DFT results

According to transition-state theory on HSE06-D3(BJ)//r2SCAN+rVV10, the reaction Cl* + H* → HCl(g) (recombinative desorption) at neighbouring atoms of two dimers in one row (Si-Cl and Si-H) on strained Si0.5Ge0.5(001)-(2×1):H, lattice-matched in plane to Si (−2.0%), with the reaction site excluded from the H coverage (lateral cell area of 2.36 nm²) (remark: r2SCAN+rVV10 missed its lab check on barriers; a lower path may exist; one random arrangement of the alloy; the products lie above the transition state; the saddle may be that of another motion) has a log10 of the rate constant in s⁻¹ at 400 °C of -8.8, a log10 of the rate constant in s⁻¹ at 600 °C of -3.6, a log10 of the rate constant in s⁻¹ at 800 °C of -0.4 and a log10 of the rate constant in s⁻¹ at 1000 °C of 1.8.

At the transition-state theory on r2SCAN+rVV10 level, the reaction PH2C(CH3)3(g) → PHC(CH3)3* + H* (dissociative adsorption) at neighbouring atoms of two dimers in one row (bare Si and bare Si) on otherwise H-passivated Si(001)-2×1 surface (lateral cell area of 2.36 nm²) (remark: this method missed its lab check on barriers) shows a log10 of the surface reaction rate constant in s⁻¹, starting from the adsorbed state, at 400 °C of 12.1, a log10 of the surface reaction rate constant in s⁻¹, starting from the adsorbed state, at 600 °C of 12.3, a log10 of the surface reaction rate constant in s⁻¹, starting from the adsorbed state, at 800 °C of 12.4 and a log10 of the surface reaction rate constant in s⁻¹, starting from the adsorbed state, at 1000 °C of 12.5.

According to transition-state theory on HSE06-D3(BJ)//r2SCAN+rVV10, the etch step (*O)SiF3 + HF(g) + HF(g) → *OH + HF(g) + SiF4(g) (HF breaking the last Si-O back bond, with a second HF as the proton's relay; once the site has reacted with 1 HF) on amorphous SiO2 slab with an areal density of 4.1 OH per nm² (1.45 nm² cell, Si site starting with 1.56, 1.57 and 1.57 Å bonds to F and one 1.59 Å bond to O) (remark: r2SCAN+rVV10 missed its lab check on barriers; one patch of a glass that a learned potential made; one site of one small amorphous model; the surface is metastable, as it has a lower form) has a log10 of the surface reaction rate constant in s⁻¹ at 25 °C, from the adsorbed state of -11.8, a log10 of the surface reaction rate constant in s⁻¹ at 250 °C, from the adsorbed state of -1.6 and a log10 of the surface reaction rate constant in s⁻¹ at 600 °C, from the adsorbed state of 3.8.